Simulation summary

According to r2SCAN+rVV10, a free-standing ZrO2 slab (parent phase: tetragonal P42/nmc, orientation: (101), cation layers: 5) (planes indexed using lattice constants 3.6, 3.6, 5.2 Å, after adsorption of 1 HF on each face of the 45 Å² cell) (remark: not checked against measurements) has an average net cation charge from Bader analysis in cation layer 1 from the surface, mean of both surfaces of 2.68 e, an average net cation charge from Bader analysis in cation layer 2 from the surface, mean of both surfaces of 2.69 e and an average net cation charge from Bader analysis in cation layer 3 from the surface, mean of both surfaces of 2.69 e.
At the r2SCAN+rVV10 level, a free-standing (100) slab of polar orthorhombic (Pca21) Hf0.5Zr0.5O2 with 6 cation layers (polar axis: c, ordering: alternate Hf and Zr planes, adsorbate loading per face: 4 H2O per 26 Å²) (remark: not checked against measurements) shows a layer-averaged cation Bader charge (cation layer 1, numbered from the positive face of the polarisation) of 2.69 e, a layer-averaged cation Bader charge (cation layer 2, numbered from the positive face of the polarisation) of 2.67 e, a layer-averaged cation Bader charge (cation layer 3, numbered from the positive face of the polarisation) of 2.67 e, a layer-averaged cation Bader charge (cation layer 4, numbered from the positive face of the polarisation) of 2.67 e, a layer-averaged cation Bader charge (cation layer 5, numbered from the positive face of the polarisation) of 2.67 e and a layer-averaged cation Bader charge (cation layer 6, numbered from the positive face of the polarisation) of 2.69 e.
According to r2SCAN+rVV10, a free-standing fluorite-type CeO2 (Fm-3m) nanosheet with (110) faces and 8 cation layers (O → NH substitution, 2 per 42 Å² on each side) (remark: not checked against measurements) has an average net cation charge from Bader analysis in cation layer 1 from the surface, mean of both surfaces of 2.27 e, an average net cation charge from Bader analysis in cation layer 2 from the surface, mean of both surfaces of 2.35 e, an average net cation charge from Bader analysis in cation layer 3 from the surface, mean of both surfaces of 2.38 e and an average net cation charge from Bader analysis in cation layer 4 from the surface, mean of both surfaces of 2.38 e.
According to r2SCAN+rVV10, a free-standing α-Ga2O3(01-12) thin film (corundum, R-3c, 10 cation layers) (hkl relative to a 5.0 Å × 5.0 Å × 13.4 Å cell, unpassivated) (remark: not checked against measurements) has an average net cation charge from Bader analysis in cation layer 1 from the surface, mean of both surfaces of 1.92 e, an average net cation charge from Bader analysis in cation layer 2 from the surface, mean of both surfaces of 1.96 e, an average net cation charge from Bader analysis in cation layer 3 from the surface, mean of both surfaces of 1.98 e, an average net cation charge from Bader analysis in cation layer 4 from the surface, mean of both surfaces of 1.98 e and an average net cation charge from Bader analysis in cation layer 5 from the surface, mean of both surfaces of 1.98 e.
At the r2SCAN+rVV10 level, an m-HfO2 (100) slab in vacuum (P21/c, 2 cation layers) (pristine surface) (remark: not checked against measurements) shows an average net cation charge from Bader analysis in cation layer 1 from the surface, mean of both surfaces of 2.55 e.
At the r2SCAN+rVV10 level, an isolated slab of 6 cation layers cleaved from bulk brookite TiO2 parallel to (001) (planes indexed using lattice constants 9.2, 5.4, 5.1 Å, after adsorption of 5 H2O on each face of the 50 Å² cell) (remark: not checked against measurements; some molecules are loosely bound and turn easily; sensitive to the arrangement of H) shows an average Bader charge on the cations of cation plane 1, counting from the surface of higher vacuum energy of 2.35 e, an average Bader charge on the cations of cation plane 2, counting from the surface of higher vacuum energy of 2.35 e, an average Bader charge on the cations of cation plane 3, counting from the surface of higher vacuum energy of 2.35 e, an average Bader charge on the cations of cation plane 4, counting from the surface of higher vacuum energy of 2.35 e, an average Bader charge on the cations of cation plane 5, counting from the surface of higher vacuum energy of 2.35 e and an average Bader charge on the cations of cation plane 6, counting from the surface of higher vacuum energy of 2.35 e.
According to r2SCAN+rVV10, a free-standing wurtzite (P6_3mc) ZnO(10-10) slab with 6 cation layers (clean surface, 2×1 supercell) (remark: not checked against measurements) has an average net cation charge from Bader analysis in cation layer 1 from the surface, mean of both surfaces of 1.24 e, an average net cation charge from Bader analysis in cation layer 2 from the surface, mean of both surfaces of 1.26 e and an average net cation charge from Bader analysis in cation layer 3 from the surface, mean of both surfaces of 1.27 e.
At the r2SCAN+rVV10 level, a (110) slab in vacuum with 10 cation layers cleaved from bulk rock-salt MgO (space group Fm-3m) (2 adsorbed HF per face in a 2×2 cell (50 Å²)) (remark: not checked against measurements) shows an average net cation charge from Bader analysis in cation layer 1 from the surface, mean of both surfaces of 1.68 e, an average net cation charge from Bader analysis in cation layer 2 from the surface, mean of both surfaces of 1.67 e, an average net cation charge from Bader analysis in cation layer 3 from the surface, mean of both surfaces of 1.67 e, an average net cation charge from Bader analysis in cation layer 4 from the surface, mean of both surfaces of 1.67 e and an average net cation charge from Bader analysis in cation layer 5 from the surface, mean of both surfaces of 1.67 e.